{"formula": "oxidative attack of HO₂⁻ on the Si–Si bond of the Si(SiH₃)₂F–SiH₃ cluster model of Si in water", "case": "3 further explicit waters, etchant at 1 mol/L, multistep oxidation", "xc": "r²SCAN-D4/SMD//B3LYP-D4", "remark": "this method missed its lab check", "Gibbs energy change ΔG for forming the prereaction complex from the separated reactants at 25 °C [kJ mol⁻¹]": 21.4, "ΔG for forming the first intermediate, an adduct, from the separate reactants at 25 °C [kJ mol⁻¹]": 17.6, "Gibbs energy of the second transition state relative to the separated reactants (Si-O forms and Si-O breaks, 25 °C) [kJ/mol]": 23.3, "Gibbs energy of the second intermediate relative to the separated reactants (with the bond whole, 25 °C) [kJ/mol]": 11.3, "Gibbs energy of the third transition state relative to the separated reactants (Si-O forms and Si-O breaks, 25 °C) [kJ/mol]": 18.0, "Gibbs free energy change for forming the third intermediate (adduct) from the isolated reactants at 25 °C [kJ mol⁻¹]": -26.8}